- CsCaTmBr6 (space group P312): r2SCAN+rVV10 electron mass m* in the basal (ab) plane 3.1 m_e, electron effective mass along c 5.1 m_e